Simulation summary

We ran EAM (force field) on Zr2TiCo3Cu6 in Cmcm (remark: doubtful: it relaxed to a cell whose proportions differ from the given one's by over 8%) and found that its incompressibility is 125 GPa. We ran hybrid DFT (HSE06) on beta-aluminum titanate in #63 and found that its incompressibility is 204 GPa. We ran PET-OMat-S (machine-learned potential) on Ni4Pd3Fe in #139 and found that its incompressibility is 173 GPa. We ran DFT (PBEsol) on thallium in #229 and found that its incompressibility is 37 GPa. Experiment gives Tl (P63/mmc) a bulk modulus of 35.9 GPa (298 K, isothermal). We ran EAM (force field) on MoTa2Ti in #221 and found that its incompressibility is 175 GPa. We ran SevenNet-l3i5 (machine-learned potential) on lithium tin trichloride in #6 and found that its incompressibility is 8 GPa. We ran DFT (PBEsol) on CoAuS2 in #166 and found that its incompressibility is 126 GPa. When Cu8Co3 in #12 is calculated with EAM (force field), the incompressibility is 132 GPa. When AgZn2Au in #123 is calculated with DFT-LDA, the incompressibility is 157 GPa. When Ni12AlSb3 in P4/mmm is calculated with DFT (PBEsol), the incompressibility is 196 GPa. When ordered In0.5Ga0.5F3 in #148 is calculated with DFT (r2SCAN), the incompressibility is 34 GPa. When MoSc2O6 in #121 is calculated with PET-OMat-S (machine-learned potential), the incompressibility is 142 GPa. We ran DFT (r2SCAN) on AuK5O2Se in #123 and found that its incompressibility is 27 GPa. We ran PET-OMat-S (machine-learned potential) on PdIr5 in #123 and found that its incompressibility is 293 GPa. We ran MACE-MPA-0 (machine-learned potential) on IrCaNaH6 in #131 and found that its incompressibility is 46 GPa. When ruthenium diselenide in #205 is calculated with optB88-vdW, the incompressibility is 133 GPa.